Computed values

HSE06 on r2SCAN geometries run on amorphous InGaZnO4, In atom (neighbours O at 2.05, 2.14, 2.15 and 2.44 Å; H at 1.81 Å; nearest metal Zn at 3.11 Å; 1.81 Å from the defect) at an O vacancy holding one H (charge 0; as H on metal; the missing O was bonded to 2 In and 1 Zn; nearest metals In at 1.9 Å, In at 2.2 Å, Zn at 2.4 Å, Ga at 3.4 Å and Ga at 3.6 Å) (remark: a learned potential made the glass; it may ionize in a larger cell; this form is never the stable one in HSE06) finished: net s spin on the atom (in its PAW sphere) = 0.051 electrons, net p spin on the atom (in its PAW sphere) = 0.036 electrons, net d spin on the atom (in its PAW sphere) = 0.003 electrons
LAK on r2SCAN geometries run on In-Ga-Zn oxide (amorphous, 5:1:3 metal atomic ratio), Zn atom (neighbours O at 1.91, 1.96 and 1.97 Å; nearest metal Zn at 2.66 Å; 1.71 Å from the defect) at an O vacancy (charge +1; the missing O was bonded to 2 In and 2 Zn; nearest metals Zn at 1.7 Å, In at 2.1 Å, In at 2.2 Å, Zn at 2.9 Å and Zn at 3.4 Å) (remark: a learned potential made the glass; the structure isn't a minimum in HSE06; it may ionize in a larger cell; this form is never the stable one in HSE06) finished: net s spin on the atom (in its PAW sphere) = 0.041 electrons, net p spin on the atom (in its PAW sphere) = 0.042 electrons, net d spin on the atom (in its PAW sphere) = 0.003 electrons
DFT-r2SCAN run on In-Ga-Zn oxide (amorphous, 1:2:1 metal atomic ratio), In atom (neighbours O at 2.09, 2.11, 2.15, 2.17 and 2.34 Å; nearest metal Ga at 3.04 Å; 4.82 Å from the defect) at an O vacancy (charge +1; the missing O was bonded to 1 In, 1 Ga and 1 Zn; nearest metals Ga at 2.0 Å, Zn at 2.0 Å, In at 2.9 Å, Ga at 3.1 Å and Ga at 3.2 Å) (remark: a learned potential made the glass; this form is never the stable one in HSE06) finished: net s spin on the atom (in its PAW sphere) = 0.004 electrons, net p spin on the atom (in its PAW sphere) = 0.000 electrons, net d spin on the atom (in its PAW sphere) = 0.000 electrons
DFT-r2SCAN run on amorphous In-Ga oxide (In:Ga = 2:1), In atom (neighbours O at 2.02, 2.09 and 2.16 Å; nearest metal In at 3.21 Å; 1.88 Å from the defect) with the most spin in its sphere at an O vacancy (charge +1; the missing O was bonded to 3 In; nearest metals In at 1.9 Å, In at 2.1 Å, In at 2.3 Å, In at 3.4 Å and In at 3.4 Å) (remark: a learned potential made the glass; this form is never the stable one in HSE06) finished: net s spin on the atom (in its PAW sphere) = 0.095 electrons, net p spin on the atom (in its PAW sphere) = 0.076 electrons, net d spin on the atom (in its PAW sphere) = 0.005 electrons
HSE06 on r2SCAN geometries run on In-Ga-Zn oxide (amorphous, 1:1:2 metal atomic ratio), O atom (neighbours Zn at 1.99 Å (which has 4 O), In at 2.07 Å (4 O), In at 2.17 Å (6 O); 2.83 Å from the defect) at an O vacancy (charge +1; the missing O was bonded to 2 In and 1 Ga; nearest metals In at 2.1 Å, Ga at 2.5 Å, In at 2.6 Å, Zn at 3.1 Å and In at 4.0 Å) (remark: a learned potential made the glass; this form is never the stable one in HSE06) finished: net s spin on the atom (in its PAW sphere) = 0.006 electrons, net p spin on the atom (in its PAW sphere) = 0.050 electrons
HSE06 on r2SCAN geometries run on In-Ga-Zn oxide (amorphous, 1:4:1 metal atomic ratio), Ga atom (neighbours O at 1.81, 1.81 and 1.86 Å; nearest metal In at 2.83 Å; 3.08 Å from the defect) at an O vacancy holding one H (charge 0; as H on metal; the missing O was bonded to 3 Ga; nearest metals Ga at 1.8 Å, Ga at 2.0 Å, Ga at 2.3 Å, In at 2.9 Å and Zn at 3.1 Å) (remark: a learned potential made the glass; the structure isn't a minimum in HSE06; this form is never the stable one in HSE06) finished: net s spin on the atom (in its PAW sphere) = 0.014 electrons, net p spin on the atom (in its PAW sphere) = 0.041 electrons, net d spin on the atom (in its PAW sphere) = 0.016 electrons
LAK on r2SCAN geometries run on amorphous In-Ga oxide (In:Ga = 1:5), Ga atom (neighbours O at 1.81, 1.82 and 1.87 Å; nearest metal Ga at 2.74 Å; 1.84 Å from the defect) at an O vacancy (charge +1; the missing O was bonded to 3 Ga; nearest metals Ga at 1.8 Å, Ga at 2.2 Å, Ga at 2.4 Å, Ga at 3.4 Å and Ga at 3.5 Å) (remark: a learned potential made the glass; this form is never the stable one in HSE06) finished: net s spin on the atom (in its PAW sphere) = 0.036 electrons, net p spin on the atom (in its PAW sphere) = 0.067 electrons, net d spin on the atom (in its PAW sphere) = 0.020 electrons
LAK on r2SCAN geometries run on amorphous In-Zn oxide (In:Zn = 1:2), O atom (neighbours Zn at 1.97 Å (which has 4 O), Zn at 2.14 Å (4 O), In at 2.25 Å (6 O), In at 2.34 Å (5 O), In at 2.62 Å (6 O); 2.53 Å from the defect) at interstitial H (charge 0; as H on metal; nearest metals Zn at 1.8 Å, Zn at 2.0 Å, In at 2.2 Å, Zn at 3.1 Å and Zn at 3.1 Å) (remark: a learned potential made the glass; the structure isn't a minimum in HSE06; this form is never the stable one in HSE06) finished: net s spin on the atom (in its PAW sphere) = 0.002 electrons, net p spin on the atom (in its PAW sphere) = 0.079 electrons
DFT-r2SCAN run on non-crystalline Ga2O3, O atom (neighbours Ga at 1.89 Å (which has 4 O), Ga at 2.05 Å (5 O); H at 1.005 Å; 1.01 Å from the defect) at interstitial H (charge 0; as a hydroxyl; nearest metals Ga at 2.1 Å, Ga at 2.4 Å, Ga at 2.6 Å, Ga at 2.9 Å and Ga at 3.4 Å) (remark: a learned potential made the glass; this form is never the stable one in HSE06) finished: net s spin on the atom (in its PAW sphere) = 0.010 electrons, net p spin on the atom (in its PAW sphere) = 0.073 electrons
LAK on r2SCAN geometries run on a-Ga-Zn-O (cation ratio Ga:Zn = 1:1), Ga atom (neighbours O at 1.86, 1.87, 1.91 and 2.01 Å; nearest metal Zn at 2.91 Å; 5.91 Å from the defect) at an O vacancy holding one H (charge 0; as H on metal; the missing O was bonded to 2 Ga and 1 Zn; nearest metals Ga at 1.8 Å, Zn at 2.0 Å, Ga at 2.9 Å, Zn at 3.0 Å and Zn at 3.1 Å) (remark: a learned potential made the glass; this form is never the stable one in HSE06) finished: net s spin on the atom (in its PAW sphere) = 0.003 electrons, net p spin on the atom (in its PAW sphere) = 0.002 electrons, net d spin on the atom (in its PAW sphere) = 0.001 electrons
DFT-r2SCAN run on In-Ga-Zn oxide (amorphous, 2:3:1 metal atomic ratio), O atom (neighbours Ga at 1.83 Å (which has 3 O), In at 2.22 Å (5 O), In at 2.26 Å (6 O); 3.17 Å from the defect) at an O vacancy (charge +1; the missing O was bonded to 2 Ga and 1 Zn; nearest metals Ga at 1.8 Å, Ga at 1.8 Å, Zn at 2.7 Å, Ga at 3.5 Å and Zn at 3.5 Å) (remark: a learned potential made the glass; this form is never the stable one in HSE06) finished: net s spin on the atom (in its PAW sphere) = 0.004 electrons, net p spin on the atom (in its PAW sphere) = 0.128 electrons
DFT-r2SCAN run on In-Ga-Zn oxide (amorphous, 2:1:1 metal atomic ratio), Zn atom (neighbours O at 1.93, 1.95, 2.01 and 2.17 Å; nearest metal In at 2.97 Å; 2.18 Å from the defect) at an O vacancy (charge +1; the missing O was bonded to 3 In and 1 Zn; nearest metals In at 2.1 Å, Zn at 2.2 Å, In at 2.3 Å, In at 2.5 Å and Ga at 3.3 Å) (remark: a learned potential made the glass; it may ionize in a larger cell; this form is never the stable one in HSE06) finished: net s spin on the atom (in its PAW sphere) = 0.008 electrons, net p spin on the atom (in its PAW sphere) = 0.004 electrons, net d spin on the atom (in its PAW sphere) = 0.003 electrons